| crystal | symmetry | case | functional | remark | result |
|---|---|---|---|---|---|
| tetragonal BaTiO3 | P4mm | interstitial As, with the pure elements as reservoirs | rev-vdW-DF2 with HSE06 band edges | the perfect host is probably unstable at 0 K; a lower state may be missing; not checked against measurements | defect formation energy at mid-gap 3.37 eV; q minimizing the formation energy E_f(q) at EF = Eg/2 above the VBM 3 e |
| the reactant complex of the gas-phase reaction HfCl4 + SiH(OSiH3)3 → Hf(Si(OSiH3)3)Cl3 + HCl | - | singlet; second reactant: a molecular model of a hydride; surface modeled: silica | r2SCAN-D4//ωB97X-D3(BJ) | not checked against measurements | enthalpy at 298 K with respect to the infinitely separated reactants -60.3 kJ/mol |
| In2O3 (cubic, Ia-3) with a substitutional H content of 9.5×10²⁰/cm³ (2.08% of O lattice sites) | - | periodic array of neutral dopants, at the undoped r2SCAN lattice, no spin-orbit coupling | r2SCAN | not checked against measurements | Fermi level position above the CBM (pristine host, same electron density, compensating jellium) 1.212 eV |
| Cu2O | Pn-3m | In on Cu's site | r2SCAN with HSE06 band edges | a further charge may be stable; a charge may not be stable | highest stable defect charge state 2 e |
| gas-phase dissociative ionization e⁻ + InH2(NEt2) → InH2 + NEt2⁺ (rearranged) + 2 e⁻ | - | - | B2GP-PLYP-D3(BJ)//ωB97X-D3(BJ) | not checked against measurements | thermochemical onset at 0 K 7.81 eV |
| pristine (110) facet of Mo | - | ordered monolayer of the phosphonic acid C11H23O3P (R-PO(OH)2 → RPO3H* + ½ H2, R = undec-10-enyl), 4.09 molecules per nm², 2 per cell | rev-vdW-DF2 | - | number of gauche defects in the tails 0 per cell; average number of molecule–surface bonds 3 per molecule; average O(molecule)–Mo(surface) bond distance 2.28 Å |
| a-HfO2 with an OH site density of 6.7 sites/nm² | - | reaction O-H* + RuCp2 → O-Ru(C5H5)* + CpH (RuCp2 = bis(cyclopentadienyl)ruthenium), 1.19 nm² cell, gas at 10 Pa | transition-state theory on ωB97M-V//r2SCAN+rVV10 | r2SCAN+rVV10 missed its lab check on sticking probabilities; one patch of a glass that a learned potential made | log10 of the site-normalized net reaction rate in s⁻¹ at 150 °C, with competing channels neglected -17.2; log10 of the site-normalized net reaction rate in s⁻¹ at 250 °C, with competing channels neglected -13.6; log10 of the site-normalized net reaction rate in s⁻¹ at 350 °C, with competing channels neglected -11.5; log10 of the site-normalized net reaction rate in s⁻¹ at 450 °C, with competing channels neglected -9.9 |
| Pb2ZrTiO6 (PZT 50/50) | R3m | F interstitial | r2SCAN | the guest may have taken a host atom's site | nearest-neighbour F–Ti distance, charge state +1 2.09 Å |
| isolated system of one neutral helium atom and one neutral boron atom | - | lowest electronic state found | scalar-relativistic r2SCAN | - | energy separation of the two lowest-lying electronic configurations found at an internuclear distance of 0.1 Å 0.93 eV; energy separation of the two lowest-lying electronic configurations found at an internuclear distance of 0.125 Å 0.17 eV; energy separation of the two lowest-lying electronic configurations found at an internuclear distance of 0.15 Å 0.80 eV; energy separation of the two lowest-lying electronic configurations found at an internuclear distance of 0.2 Å 0.67 eV; energy separation of the two lowest-lying electronic configurations found at an internuclear distance of 0.25 Å 0.26 eV; energy separation of the two lowest-lying electronic configurations found at an internuclear distance of 0.3 Å 0.07 eV |
| amorphous InGaZnO_x (In/Ga/Zn molar ratio 1/4/1) | - | O atom (bonded to 3 Ga; to 1 In and 3 Ga without the defect; 2.81 Å from the defect) at an O vacancy holding one H (charge -1; as H on metal; the missing O was bonded to 1 In and 2 Ga; nearest metals Ga at 1.7 Å, In at 1.8 Å, Ga at 2.3 Å, Ga at 3.2 Å and Ga at 3.3 Å) | r2SCAN | such values missed their lab check; a learned potential made the glass; metals trap two of the electrons, and in HSE06 such forms are almost never as stable as charge +1; the sign means little, as η is near 1 | ¹⁷O quadrupole coupling constant (C_Q) -2.93 MHz; quadrupolar asymmetry parameter ηQ 0.97 |
| RuAl | Pm-3m | under a constant hydrostatic tension of 2 GPa, in tension along [111], other stresses relaxed, stress and strain counted from the hydrostatic state | r2SCAN | run without spin, though a magnetic state lies lower at the highest stress | separation of the ruthenium–aluminum neighbours most extended by the load at 12.5% applied tensile strain 2.913 Å |
| amorphous SiO2 | - | one Ne atom, at one cell's bottleneck, in a ring of 6 Si and 6 O atoms, centred 2.3 Å from the nearest atom of the undisturbed glass, closest contact Ne to O 2.51 Å, at the transition state | r2SCAN+rVV10 | a learned potential made the glass | highest harmonic normal-mode frequency of the gas species with the glass network fixed 240 cm^-1; 2nd highest harmonic frequency of the guest (host atoms fixed) 220 cm^-1 |
| Mo 3-mer on clean Si(100) reconstructed p(2×2) with buckled dimers | - | lowest form found, unreacted with the surface | rev-vdW-DF2 | the same calculation in r2SCAN+rVV10 missed its lab check; may include a change of the surface itself; an atom lies within the surface; rests on an intact structure that is metastable against reacting with the surface | Eb/n relative to isolated adatoms (positive = attractive) 0.34 eV; ΔE for detaching one adatom to infinite separation on the surface 0.77 eV; formation energy per atom relative to the bulk metal 1.44 eV; per-atom atomization energy of the supported cluster, to free atoms and the bare surface 5.32 eV |
| gas-phase ion-pair dissociation e⁻ + CHI → CI⁺ + H⁻ + e⁻ | - | - | r2SCAN-D4//ωB97X-D3(BJ) | not checked against measurements; a ground state's spin is unsure | thermochemical onset at 0 K 11.33 eV |
| Ga2O3 with an amorphous structure | - | O atom (bonded to 3 Ga; 2.61 Å from the defect) at an O vacancy holding two H (charge +2; as one H on metal and a hydroxyl; the missing O was bonded to 3 Ga; nearest metals Ga at 1.8 Å, Ga at 1.8 Å, Ga at 2.6 Å, Ga at 3.1 Å and Ga at 3.5 Å) | r2SCAN | such values missed their lab check; a learned potential made the glass | ¹⁷O quadrupole coupling constant (C_Q) 6.67 MHz; quadrupolar asymmetry parameter ηQ 0.24 |
| H in-diffusion at Al/Ni-terminated NiAl(110) | - | the most weakly bound atom of an adsorbed layer of 10.0 H atoms/nm² (7 per cell), with the others left on the surface, from its most stable site on the surface to that up to 2.15 Å deep, no tunneling | rev-vdW-DF2 + harmonic transition-state theory | not checked against measurements | decimal logarithm of the rate constant k in reciprocal seconds at 200 °C 2.0; decimal logarithm of the rate constant k in reciprocal seconds at 300 °C 3.9; decimal logarithm of the rate constant k in reciprocal seconds at 400 °C 5.2 |
| gas-phase dissociative electron attachment e⁻ + Zn(SMe)2 → Zn(SMe) + SMe⁻ | - | - | r2SCAN-D4//ωB97X-D3(BJ) | not checked against measurements | thermochemical onset at 0 K 1.50 eV |
| elementary step Ti(CH3)Cl3* + H* → TiCl3* + CH4* on C49-phase TiSi2(021) with Si termination (axis order a < c < b) | - | - | RPBE//rev-vdW-DF2 | a lower minimum lies just before the saddle; DFT didn't follow the whole path | activation barrier with respect to the separately adsorbed reactants 0.93 eV |
| niobium in place of an tantalum atom in amorphous Ru50Ta50 | - | mean over sites | RPBE on r2SCAN geometries | not checked against measurements; a learned potential made the glass; only 2 sites gave a value | substitutional formation energy referenced to bulk Nb and bulk Ta 0.06 eV |
| elementary step CH3C(C)CC(CH3)CO* + * → CH3C(C)CCCH3* + CO* on Ru(10-11) | - | - | RPBE//rev-vdW-DF2 | not checked against measurements | reaction energy E_rxn, non-interacting separate adsorbates -0.63 eV |
| one Pt atom adsorbed on 4% biaxially tensile-strained free-standing pristine graphene | - | - | rev-vdW-DF2 on r2SCAN+rVV10 geometries | the same calculation in r2SCAN+rVV10 missed its lab check | binding energy at the most stable site, relative to the free atom (positive = bound) 2.13 eV; transition-state energy for penetration relative to the free atom 4.67 eV |
| O vacancy in a stack of monoclinic HfO2(010) sandwiched between Mo(110) electrodes, with an excess of 5.6 O per nm² | - | 9.5 Å from the electrode's outer plane at interface 2, in the monoclinic HfO2, at a site bonded to 4 Hf, 9.4×10¹³ per cm² | r2SCAN | one site in one model | charge state of the defect when the electrode sets the Fermi level 0.00 e; Bader charge transfer from defect to electrode, in electrons gained by the electrode 0.00; minimum Hf-Hf distance across the vacant site 3.39 Å |
| amorphous In-Ga-Zn oxide (In:Ga:Zn = 1:1:4) | - | - | HSE06 | a learned potential made the glass | In contribution to the VBM 1 %; Ga contribution to the VBM 1 %; Zn contribution to the VBM 19 %; O contribution to the VBM 80 % |
| Ti-doped m-Hf0.5Zr0.5O2 (P21/c), 12.5 cat% Ti | - | stress-free, one quasi-random Hf14Zr14Ti4O64 cell | LDA | - | average clamped static dielectric constant 20.6; ε_min^S (static, smallest principal value) 16.1; ε2^S (static, ε1^S ≤ ε2^S ≤ ε3^S, principal values) 21.8; maximum principal value of the clamped static dielectric tensor (constant strain) 23.9 |